Simulation summary

GaAl7N8 in Cm, Br on N's site, an ordered alloy, on the 4b site with 3 Al + 1 Ga neighbours at a mean 1.90 Å by HSE06 => zero-phonon line for hole capture in charge state +1 4.27 eV, reorganisation energy λ for hole capture by a centre of charge +1 1.17 eV, avg. phonon energy (h⁺ capture at q = +1) 73 meV, HR factor S, lower limit (h⁺ capture, charge state +1) 15.9, classical energy barrier for hole capture by multiphonon emission at charge +1 2.06 eV, PL peak position for radiative hole capture by the +1 charge state 3.10 eV
diffusion of the pair of substitutional P and a vacancy on Si sites along the (103)[010] symmetric tilt grain boundary in C11b WSi2 by r2SCAN (remark: not checked against measurements) => point-defect segregation energy from bulk WSi$_{2}$ (negative if exothermic) -1.24 eV
Ti(CH3)Cl3 adsorbed on Al-terminated γ-TiAl(110) precovered with 6.6 C2H5 per nm², 1.37 nm² cell by rev-vdW-DF2 (remark: the surface itself rearranges; an adsorbed state may be short-lived; may include a further rebuilding of the surface) => d(Ti–C) in the adsorbate 2.05 angstrom, d(C–H) in the adsorbate 1.10 angstrom, longest intra-adsorbate Ti-Cl bond length 2.21 angstrom
monoclinic HfO$_{2}$, defect pair of a tin substitutional on hafnium and a tin substitutional on hafnium, ground-state configuration in each charge state by HSEsol (remark: not checked against measurements) => relaxation volume of the defect with charge 0 0.3 Å3, formation energy sensitivity to equibiaxial tensile strain in the (001) plane for the defect with charge 0, ∂E$_{form}$/∂ε 58 meV/%, slope of defect formation energy vs. axial tensile strain, uniaxial stress in the [100] direction, q = 0 1 meV/%
H-terminated Si(100)-(2×1) (one H per dimer atom), band of the rock of CH2 bonded to C and N (mixed with the rock of CH3 bonded to C; 6 modes per cell) at the reacting site after the step Si-H* + Hf(NEt2)4 → Si-Hf(NEt2)3* + HNEt2, slab model with a cell area of 1.2 nm² by r2SCAN+rVV10 (remark: the product may have lower forms) => ν̃_harm of the band's lowest-wavenumber component 768 cm-1, highest harmonic normal-mode frequency within the band 809 cm-1
gaseous VOF, name: fluorooxovanadium by G0W0@ωB97X-D3(BJ)//ωB97X-D3(BJ) (remark: not checked against measurements) => E$_{B}$ of occupied level 1 (numbered from the HOMO, degenerate levels grouped) 9.3 eV, E$_{B}$ of occupied level 2 (numbered from the HOMO, degenerate levels grouped) 12.0 eV, E$_{B}$ of occupied level 3 (numbered from the HOMO, degenerate levels grouped) 12.3 eV, E$_{B}$ of occupied level 4 (numbered from the HOMO, degenerate levels grouped) 14.0 eV, E$_{B}$ of occupied level 5 (numbered from the HOMO, degenerate levels grouped) 14.9 eV, E$_{B}$ of occupied level 6 (numbered from the HOMO, degenerate levels grouped) 27.6 eV
α-cristobalite SiO$_{2}$(101) surface with 4.9 single silanol groups per nm², band of the O-H stretch of OH bonded to Sn (3 modes per cell) at the reacting site before the step Sn-O-H* + HfCl4 → Sn-O-HfCl3* + HCl (earlier: SnCl4 binds at O-H and loses Cl as HCl, then H2O replaces the grafted group's Cl with OH, releasing HCl (three times)), slab model with a cell area of 1.6 nm² by r2SCAN+rVV10 (remark: not checked against measurements) => integrated IR absorption intensity per cell, polarised along the surface normal 57 km/mol
4H-SiC in P63mc, C on Si's site next to Mg on Si's site, 4H polytype, charge 0, spin 1, on the hexagonal site of Si and the quasi-cubic site of Si, about C1 symmetry, nucleus: C with 3 Si at 1.85 Å and 1 Mg at 2.17 Å, 3.15 Å from the atom with the most spin by DD-PBE0 on HSE06 geometries (remark: the ground state is unsure) => isotropic HFCC for ¹³C 16.8 MHz, anisotropic ¹³C HFC A$_{aniso}$ (A∥ = A$_{iso}$ + 2A_aniso) 19.8 MHz, net spin within the atom's Voronoi cell 0.417 electrons
single Cl adatom on the Ag(100) surface by transition-state theory on PBEsol with r2SCAN+rVV10's prefactor (remark: the same calculation in r2SCAN+rVV10 missed its lab check on barriers) => hopping rate per path in the easiest direction at 25 °C 4.5e+09 s⁻¹, hopping rate per path in the easiest direction at 100 °C 1.4e+10 s⁻¹, hopping rate per path in the easiest direction at 250 °C 4.9e+10 s⁻¹
amorphous In-Ga oxide (In:Ga = 3:1), O atom (bonded to 4 In; 3.39 Å from the defect) at an O vacancy (charge 0; the missing O was bonded to 4 In; nearest metals In at 1.5 Å, In at 2.2 Å, In at 2.2 Å, In at 2.5 Å and In at 3.7 Å) by LAK on r2SCAN geometries (remark: such values missed their lab check; a learned potential made the glass) => C_Q (e²qQ/h) of ¹⁷O -1.76 MHz
non-crystalline In–Ga–Zn oxide with [In]:[Ga]:[Zn] = 1:2:1, O atom (bonded to 1 In and 2 Ga; 3.86 Å from the defect) at an O vacancy with one H 2.4 Å away (charge -1; as H on metal; the missing O was bonded to 3 Ga; the metals nearest to the vacant site are Ga at 1.4 Å, Zn at 2.0 Å, Ga at 2.3 Å, Zn at 3.0 Å and Ga at 3.2 Å) by HSE06 on r2SCAN geometries (remark: such values missed their lab check; a learned potential made the glass; metals trap two of the electrons, and in HSE06 such forms are almost never as stable as charge +1) => C_Q (e²qQ/h) of ¹⁷O 5.95 MHz
O$_{3}$* dissociation to O$_{2}$* + O* on CH$_{2}$CHCHCH$_{2}$/Ru(0001) with 2.0 CH$_{2}$CHCHCH$_{2}$ species/nm², periodic surface cell of 1.02 square nanometres by RPBE//rev-vdW-DF2 (remark: no saddle, as the path falls straight to the products; a reactant or product has no intact minimum; further bonds break past the saddle) => peak energy of the proposed reaction pathway with respect to the gaseous reactant -2.73 eV
sapphire (Al$_{2}$O$_{3}$), defect pair of a germanium substitutional on aluminum and a carbon substitutional on oxygen, q = 0, S = 1/2, approximately C1 symmetry by DD-PBE0 on HSE06 geometries => total spin population on the Al atoms 0.08 electrons, total spin population on the C atoms 0.75 electrons, total spin population on the Ge atoms 0.01 electrons, total spin population on the O atoms 0.16 electrons
monoclinic ZrO$_{2}$ in No. 14, defect pair of a scandium substitutional on zirconium and a niobium substitutional on zirconium, charge +1, spin 1/2, about C1 symmetry, nucleus: Zr with 7 O at 2.06 to 2.26 Å, 2.26 Å from the atom with the most spin by r2SCAN on HSE06 geometries (remark: a lower, rearranged state exists; the isotropic part is numerically unsure by about 3 MHz; the isotropic part lacks core polarization; in a test radical the isotropic part was over 25% off the all-electron value) => a$_{iso}$(⁹¹Zr) 8.78 MHz
amorphous Ga-Zn oxide (Ga:Zn = 5:1), O atom (of a hydroxyl; neighbours Ga at 1.87 Å (which has 4 O), Ga at 1.91 Å (4 O); H at 1.009 Å; 1.01 Å from the defect) at interstitial H (charge +1; as a hydroxyl; nearest metals Ga at 2.4 Å, Ga at 2.5 Å, Ga at 2.5 Å, Zn at 3.0 Å and Ga at 3.1 Å) by r2SCAN with half a core hole (remark: such values missed their lab check; a learned potential made the glass) => O K-edge absorption onset shift relative to the same atom without the defect 2.22 eV, centre-of-gravity shift of the O K-edge absorption spectrum with respect to the same atom in the defect-free cell 1.57 eV
Si-doped Σ3 (111)[1-10] coherent twin grain boundary of fcc Al, sitting substitutionally on Al positions, solute excess counted as 1.21 solute atoms per nm² by r2SCAN + Landauer transport (remark: this method missed its lab check on pure metals' clean boundaries; the solute hardly binds there; the solute's site lies off the boundary plane; may not be converged) => change in specific resistance relative to the clean grain boundary 0.035 fΩ m², specific resistance (resistance × area) 0.171 fΩ m², 1 − T̄ (T̄ = mean electron transmission probability) 19.3 %, area-normalized Landauer conductance 1.129 ×10¹⁵ S/m²
zinc blende ZnS, interstitial indium atom, in the most stable geometry along its diffusion pathway by r2SCAN (remark: a rival form or path lies close; not checked against measurements) => defect relaxation volume in charge state +1 at E$_{F}$ = E$_{VBM}$ 32.9 Å3, trace of the relaxation volume tensor for q = +1, E$_{F}$ at the CBM 42.2 Å3
Al(CH3CH(CH2)CH3)(iPr-amd) adsorbed on Al-terminated Ni2Al3(10-11), iPr-amd: N,N'-diisopropylacetamidinate by rev-vdW-DF2 (remark: this method missed its lab check) => formation energy taking Al(s), CH$_{4}$(g), NH$_{3}$(g) and H$_{2}$(g) as the reference states 6.05 eV
clean (001)-oriented C54 TiSi$_{2}$ surface, Ti atom (bonded to 4 F, and to 2 Si of the surface) of intact adsorbed TiF4, coverage 0.64 × 10¹⁴ cm⁻² by r2SCAN on r2SCAN+rVV10 geometries (remark: the thin slab distorts; the surface is metastable, as it has a lower form) => ground-state Bader charge of Ti 2.04 e, QTAIM charge of Ti in the presence of the core hole, including the hole's charge 1.68 e, screening electrons gained by the adsorbate with the core hole (Bader count, which overstates charge transfer) 1.24
gas-phase abstraction MoO2(acac)2 + OH → MoO2(CH3C(O)CHC(CH2)O)(acac) + H2O, acac: acetylacetonate by transition-state theory with Eckart tunneling on r2SCAN-D4//ωB97X-D3(BJ) (remark: not checked against measurements; overstated, as the saddle lies below the reactants) => common logarithm of the high-pressure limiting rate coefficient in cm³ molecule⁻¹ s⁻¹ at 100 °C -9.4, common logarithm of the high-pressure limiting rate coefficient in cm³ molecule⁻¹ s⁻¹ at 200 °C -9.9, common logarithm of the high-pressure limiting rate coefficient in cm³ molecule⁻¹ s⁻¹ at 300 °C -10.4, common logarithm of the high-pressure limiting rate coefficient in cm³ molecule⁻¹ s⁻¹ at 400 °C -10.8
gas-phase dipolar dissociation e⁻ + Y(iPr)Cl$_{2}$ → YCl$_{2}$⁻ + iPr⁺ + e⁻ by B2GP-PLYP-D3(BJ)//ωB97X-D3(BJ) (remark: not checked against measurements) => 0 K thermochemical threshold energy 8.36 eV
cubic Y$_{2}$O$_{3}$ in No. 206, defect pair of a zirconium substitutional on yttrium and a silicon substitutional on yttrium, charge -2, on the Y site with 6 O at 2.25 to 2.33 Å and the Y site with 6 O at 2.28 Å, atom: Si with 2 O at 1.77 to 1.81 Å, part of the defect by PBEsol ΔSCF on r2SCAN geometries (remark: such values missed their lab check; the frozen core may make Si's shifts 10 to 20% too large) => ΔE$_{B}$(Si 2p) relative to Si_Y (q = +1) -3.70 eV
wurtzite AlN in P63mc, Hf on Al's site, charge -1, spin 1, about Cs symmetry, nucleus: Al with 4 N at 1.87 to 1.91 Å, 3.35 Å from the atom with the most spin by HSE06 (remark: the ground state is unsure; the isotropic part lacks core polarization) => isotropic component of the aluminum-27 hyperfine interaction 17.9 MHz, axial part b of the aluminum-27 hyperfine interaction (A∥ = A$_{iso}$ + 2b) 0.92 MHz
near-interface V_Al in a pseudomorphic Al$_{0.5}$Ga$_{0.5}$N/GaN(0001) heterostructure, 1.0 Å into the Al0.5Ga0.5N from interface 2, the N face, (000-1), of GaN against Al0.5Ga0.5N, at a site bonded to 4 N, Fermi level at the VBM of GaN, against fcc Al by HISS (remark: one site in one model; a hybrid's energy for a metal is a doubtful reference; not checked against measurements) => E$_{f}$ (q = 0) 10.07 eV, E$_{f}$ (q = -1) 11.61 eV, E$_{f}$ (q = -2) 13.76 eV, E$_{f}$ (q = -3) 16.31 eV